gas-phase dissociation i-C3F7OCH3 → (CF3)2CFOCH2 + H, parent molecule: heptafluoroisopropyl methyl ether | r2SCAN-D4//ωB97X-D3(BJ) (remark: not checked against measurements) | bond dissociation energy at 0 K 4.03 eV
clean rutile TiO2(110), surface O atom (bonded to 2 Ti; level with the surface's top heavy atom; one of 6 alike) | HSE06 ΔSCF on r2SCAN+rVV10 geometries | core-level O 1s binding energy (from the vacuum level, calibrated to one measured line) 535.37 eV | core-level O 1s binding-energy shift (relative to the substrate's own line) -0.77 eV
AsI3(s), molecular crystal in the R-3 structure, primitive cell of 2 formula units | rev-vdW-DF2 (remark: the crystal's bond lengths may be wrong, to judge by measurements) | mean As-I bond length 2.846 Å | shortest intermolecular I-As contact 2.92 Å | shortest intermolecular I-I contact 4.02 Å | shortest intermolecular As-As contact 4.14 Å
perovskite-type BaTiO3 in which calcium replaces 6 of the barium atoms in 8 formula units, one special quasirandom structure relaxed to zero stress, space group P42mc, pseudocubic a ≤ b ≤ c | LDA (remark: the same calculation in r2SCAN+rVV10 missed its lab check; the perovskite cell's tilts and polarity may come from its cation order; the cell is polar, so this may be a frozen ferroelectric's response) | soft-mode frequency along a 86 cm-1 | soft-mode frequency along b 86 cm-1 | soft-mode frequency along c 102 cm-1 | soft-mode share of the ionic permittivity along a 0.59 | soft-mode share of the ionic permittivity along b 0.59 | soft-mode share of the ionic permittivity along c 0.29
the aqueous cleavage of the Ga-O bond of Ga(OH)2(H2O)-OSn(OH)3 (a cluster model of an oxide of In, Ga, Zn or Sn, such as IGZO or ITO) by HF2⁻, 3 further explicit waters, etchant at 1 mol/L, a path on which the metal first binds the new group | ωB97M-V/SMD//B3LYP-D4 (remark: this method missed its lab check; the change with temperature is unreliable; the metal has fewer neighbors than in many solids, so may react far more easily than its film; the metal may hold too few waters; ωB97M-V's barriers on metals are below measured ones; forms with a further bridge, which can be much lower, were left out) | Gibbs energy barrier at 80 °C (largest rise from the reactants or any minimum reached first) 20.4 kJ/mol | log10 of the Eyring rate per bond in s⁻¹ (80 °C, 1 mol/L of etchant) 9.8
amorphous Ta2O5 surface with an OH density of 4.7 nm⁻², reaction O-H* + Ru(EtCp)(NC4H4) → O-Ru(EtCp)* + pyrrole (Ru(EtCp)(NC4H4) = (ethylcyclopentadienyl)(pyrrolyl)ruthenium), 1.27 nm² surface unit cell, gas-phase pressure of 10 Pa | transition-state theory on HSE06-D3(BJ)//r2SCAN+rVV10 (remark: not checked against measurements; one patch of a glass that a learned potential made; the slab has a lower form) | Arrhenius activation energy of desorption of the gaseous product (250 °C) 0.91 eV | log10 of the rate constant of desorption of the gaseous product in s⁻¹ (250 °C) 8.5
α-quartz SiO2, Br-for-O substitution, μ_tot(q = +1) = 0 μB, μ_tot(q = 0) = 1 μB | HSE06 + one-dimensional multiphonon theory (remark: one vibration describes it poorly; from an extrapolated curve; other routes probably dominate; near or past the s-wave limit, so it only shows fast capture; such values missed their lab check badly, and real capture can be far faster) | direct multiphonon capture cross-section at 300 K (electron capture at charge +1) 3.2e-17 cm² | direct multiphonon capture cross-section at 150 K (electron capture at charge +1) 1.8e-19 cm² | direct multiphonon capture cross-section at 450 K (electron capture at charge +1) 5e-16 cm² | direct multiphonon capture coefficient at 300 K (electron capture at charge +1) 5.4e-10 cm³/s | activation energy of the capture cross-section near 300 K (electron capture at charge +1) 0.20 eV
gaseous Si(OH)2(OMe), name: dihydroxo(methoxo)silicon | B2GP-PLYP-D3(BJ)//ωB97X-D3(BJ) (remark: not checked against measurements) | vertical ionization energy 7.95 eV | adiabatic ionization energy 6.42 eV | vertical electron affinity 0.53 eV | adiabatic electron affinity 1.27 eV | anion vertical detachment energy 2.13 eV
amorphous Al2O3 surface with an OH density of 7.2 nm⁻², reaction O-H* + MoCp2H2 → O-MoH2(C5H5)* + CpH (MoCp2H2 = bis(cyclopentadienyl)dihydridomolybdenum) at a full inhibitor layer of acetylacetone (enol) (bound by Hacac + OH* → C5H7O2* + H2O; 3.6 per nm²), 1.11 nm² supercell | optB88-vdW//r2SCAN+rVV10 (remark: not checked against measurements; from a constrained structure, not a true saddle; one patch of a glass that a learned potential made; the slab has a lower form) | transition-state energy (relative to the separated reactants) 4.03 eV | activation barrier (from the adsorbed state) 4.83 eV | shift of the transition-state energy by the inhibitor (inhibited less uninhibited surface, each at its best site) 3.71 eV
the gas-phase dissociative electron attachment e⁻ + GeFBr2 → GeBr2 + F⁻ | r2SCAN-D4//ωB97X-D3(BJ) (remark: not checked against measurements) | thermochemical threshold energy at 0 K 0.14 eV
CH3CH2CH2(ads) → CH3CHCH2(ads) + H(ads) on Si-terminated NiSi2(111) | optB88-vdW//rev-vdW-DF2 (remark: not checked against measurements) | reaction energy (each species adsorbed separately) 0.50 eV
Cu2O(100) with 5.6 bridging OH per nm² (a model of copper's native oxide), reaction TiCl4 → TiCl3* + Cl* (with one of the surface's OH pulled off it and onto the Ti, so that the unit has no bond to the surface), 1.43 nm² cell | rev-vdW-DF2//r2SCAN+rVV10 (remark: not checked against measurements; a product has no bond to the surface, and might desorb) | reaction energy (from the separated reactants to the adsorbed products) -1.46 eV